Computed values

At the PBE level, Zr$_{6}$CN$_{5}$ [No. 12] shows a mean atomic volume of 12.3 Å³ per atom.

At the MACE-MPA-0 (machine-learned potential) level, Cd2GeSiO6 [R3] shows a G$_{VRH}$ of 54.58 GPa, an aggregate Young's modulus Y (VRH) of 146.2 GPa, a C$_{11}$ of 304.6 GPa, a C$_{12}$ of 131.1 GPa, a C$_{13}$ of 73.33 GPa and a C$_{33}$ of 231.7 GPa.